Computed values

Calculations on Al2SSe (space group P-6m2) (ordered, space group P-6m2, 0% unlike pairs) with PBE+D3(BJ) yield a heat of formation of -0.78 eV atom⁻¹. With r2SCAN, we obtain for In2O3 (space group P3121) (under biaxial strain of -0.5% in the (11-20) plane) (remark: doubtful) a direction-averaged hole mass m_h (harmonic mean) of 1.976 mₑ. With PET-OMat-S (machine-learned potential), we obtain for AlMnO6Y2 (space group P4/mmm) a lowest zone-centre optic mode frequency (negative when imaginary) of -142.1 cm^-1. With HSE06@PBE, we obtain for willemite-II N4Si3 a computed VBM–CBM gap of 5.56 eV. Experiment gives N4Si3 (amorphous) a band gap of 5.0 eV (approximate value).